crystal & symmetry & theory & mean separation ⟨d⟩ between rhodium and its 7 closest neighbors [Å] & mean separation ⟨d⟩ between nickel and its 7 closest neighbors [Å] \\
\hline
NiRh2Te4 & Cm, no. 8 & PBEsol & 2.693 & 2.649 \\